DFT results

HSE06 predicts that AgCuAl2Se4 [I-42m] has a mean electron effective mass of 0.17 m_e.